Computed values

At the LDA level, Nb(i)× in ordered Ta1.5Nb0.5O5 (Pm, monoclinic) (28-atom supercell) (remark: doubtful: the moment doesn't fit the electron count, so bands are partly filled on this k-mesh) shows a net spin magnetisation per cell of 0.815 Bohr magnetons and a largest on-site spin moment of 0.082 Bohr magnetons. According to PBE, a neutral Mn-on-Ti antisite in MnTiO3 (R3c) (40-atom cell) has a net spin magnetisation per cell of 3 Bohr magnetons and a largest on-site spin moment of 4.261 Bohr magnetons. According to r2SCAN, Sn(Sb) in MnSbSe2I (C2/m, monoclinic) (16.7% Sn-doped) has a net spin magnetisation per cell of 29 Bohr magnetons and a largest on-site spin moment of 4.415 Bohr magnetons. According to LDA, Cl(O) (4-fold site) in Na4SeSO8 (F222, orthorhombic) (sublattice concentration 1/16) has a net spin magnetisation per cell of 1 Bohr magnetons and a largest on-site spin moment of 0.253 Bohr magnetons. According to PBE+D3(BJ), As substituting for S in beta-GaS (P63/mmc) (1 in 16) (remark: doubtful: the moment doesn't fit the electron count, so bands are partly filled on this k-mesh) has a net spin magnetisation per cell of 0.562 Bohr magnetons and a largest on-site spin moment of 0.095 Bohr magnetons. According to PBE0, Cl(Se) in ordered WS1.75Se0.25 (P3m1, trigonal) (sublattice concentration 1/4) (remark: doubtful) has a net spin magnetisation per cell of 0.500 Bohr magnetons and a largest on-site spin moment of 0.073 Bohr magnetons. According to LDA, Vac(Sn)× (site 2 of 3) in ordered Sn0.1875Si0.3125Ge0.5 (P1, triclinic) (32-atom supercell) has a net spin magnetisation per cell of 0.073 Bohr magnetons and a largest on-site spin moment of 0.025 Bohr magnetons. At the r2SCANh level, Li(i)× in rock salt rubidium bromide (32-atom supercell) (remark: doubtful) shows a net spin magnetisation per cell of 0.993 Bohr magnetons. At the LDA level, Vac(Be)× in ordered BeSe0.75S0.25 (P-43m, cubic) (64-atom supercell) (remark: doubtful: the moment doesn't fit the electron count, so bands are partly filled on this k-mesh) shows a net spin magnetisation per cell of 1.259 Bohr magnetons and a largest on-site spin moment of 0.156 Bohr magnetons. At the r2SCAN+rVV10 level, C(N) in InN (indium(III) nitride) (25% C-doped) (remark: doubtful) shows a net spin magnetisation per cell of 0.322 Bohr magnetons and a largest on-site spin moment of 0.159 Bohr magnetons. At the LDA level, C(N) (next to 3 Ga and 1 In) in ordered In0.4Ga0.2Al0.4N (R3m, rhombohedral) (sublattice concentration 1/15) (remark: doubtful) shows a net spin magnetisation per cell of 0.011 Bohr magnetons and a largest on-site spin moment of 0.003 Bohr magnetons. At the PW91 level, In(Sn) (site 1 of 2) in ordered Mg0.5Cd0.5SnO3 (R3, rhombohedral) (sublattice concentration 1/8) shows a net spin magnetisation per cell of 1 Bohr magnetons and a largest on-site spin moment of 0.104 Bohr magnetons.